First-principles data

trigonal Ga3InTe4 (P3m1) by PBE+D3(BJ) → lowest optical phonon frequency at Γ (imaginary shown as negative) 18.27 cm⁻¹
alpha-GeTe (R3m) by GW (G0W0 from PBE) → calculated min. direct gap 0.852 eV
trigonal Al2LuYO6 (P-3m1), -1% biaxial strain in the (10-10) plane by PBE0@PBE → calculated min. direct gap 6.594 eV
monoclinic Sn5Ge3Pb2 (Cm) by PET-MAD-S 1.6 (machine-learned potential) (remark: without LO-TO splitting) → highest-frequency Γ mode without LO–TO splitting 238 cm⁻¹
hexagonal WRuCN (P-6m2) by PET-OMat-S (machine-learned potential) (remark: without LO-TO splitting) → highest-frequency Γ mode without LO–TO splitting 608 cm⁻¹
orthorhombic Nb3CN2 (Pmmn), -1% biaxial strain in the (001) plane by DFT-PBE → length of lattice vector a 3.108 Å, unit-cell parameter b 4.384 Å, c-axis length 9.558 Å, mass per unit volume 8.129 g/cm³, avg. NN distance rNN 2.190 Å, shortest C–neighbor distance in the first coordination shell 2.179 Å
monoclinic AlGa2InP4 (Pm) by DFT-PBE → ΔEf -0.4 eV/atom
HgO (P3221), +1.5% biaxial strain in the (0001) plane by GW (G0W0 from PBE) → calculated min. direct gap 2.310 eV
GaTe, sheet, -1.2% biaxial strain in its plane by DFT (LDA) → conduction band minimum below the vacuum level 3.9 eV
trigonal Mg3Sb2, on the lattice of Mg3Bi2 by PET-OMat-S (machine-learned potential) → stiffness matrix element C11 53.25 GPa, stiffness matrix element C12 27.33 GPa, stiffness matrix element C13 12.67 GPa, stiffness matrix element C33 52.20 GPa, stiffness matrix element C44 3.94 GPa
rhombohedral TiAl2MgO6 (R-3) by DFT-PBEsol (remark: without LO-TO splitting) → highest-frequency Γ mode without LO–TO splitting 754 cm⁻¹
tetragonal Zr2BiKO6 (P4/mmm) by SCAN (remark: doubtful) → direction-averaged hole mass mh (harmonic mean) 1.729 m_e